Simulation summary

At the TASK level, a Zn vacancy with added 2 H near the interface of amorphous Al2O3 on ZnO(11-20) (2.3 Å into the ZnO from interface 1) (remark: one site in one model; one charge is only metastable; the same calculation in HSE06 missed its lab check) shows a thermodynamic charge-state transition energy (+2/+1) from the valence band top of ZnO of -0.02 eV, a thermodynamic charge-state transition energy (+2/0) from the valence band top of ZnO of -0.30 eV and a thermodynamic charge-state transition energy (+1/0) from the valence band top of ZnO of -0.57 eV.